Calculated properties

Hf-site Ti in HfZrO4 (Pc) (total spin moment of 2 μB in the +2 charge state and 1 μB in the +1 charge state) was studied in DD-r2SCAN (remark: the same atoms are lower as another defect; such values missed their lab check), where its effective phonon energy (charge +2, along the +2/+1 configuration coordinate) equals 32 meV, its relaxation energy (charge +1, from the geometry of charge +2) equals 1.38 eV, its Huang Rhys factor (charge +1, from the geometry of charge +2) equals 36, its effective phonon energy (charge +1, along the +2/+1 configuration coordinate) equals 34 meV and its emission width at 0 K (electron capture at charge +2) equals 0.57 eV.